{"formula": "RuIr", "sg": "Pmma", "xc": "r2SCAN", "density [g/cm³]": 17.59, "mean distance to the nearest neighbour [Å]": 2.667, "lattice constant a [Å]": 4.320, "lattice constant b [Å]": 2.717, "lattice constant c [Å]": 4.717, "mean distance from the Ir site to its 12 nearest neighbours [Å]": 2.696}